Calculated properties

c-diindium trioxide, vanadium-on-In substitution, charge +1, spin 1/2, on the In site with 6 O at a mean 2.19 Å, about C2 symmetry, nucleus: In with 6 O at 2.11 to 2.38 Å, 3.39 Å from the atom with the most spin, mean of 2 alike
functional: HSE06
e²Qq/h of ¹¹⁵In: -109 MHz
quadrupolar asymmetry parameter ηQ: 0.48
local spin population from Voronoi analysis: 0.001 electrons
s-projected spin magnetization within the atom's PAW sphere: 0.001 electrons